an O vacancy in amorphous In-Ga oxide (In:Ga = 1:1), 180-atom sample no. 4 | HSE06 (relaxed in HSE06) + transition-state theory with r²SCAN prefactors (remark: a learned potential made the glass; not checked against measurements; corrected for the glass's own relaxation) | log10 of the defect's diffusivity in cm²/s (at 100 °C, Fermi level at the conduction band minimum, with trapping at charge 0) -22.3 | log10 of the defect's diffusivity in cm²/s (at 200 °C, Fermi level at the conduction band minimum, with trapping at charge 0) -17.8 | log10 of the defect's diffusivity in cm²/s (at 300 °C, Fermi level at the conduction band minimum, with trapping at charge 0) -14.9 | log10 of the defect's diffusivity in cm²/s (at 400 °C, Fermi level at the conduction band minimum, with trapping at charge 0) -12.9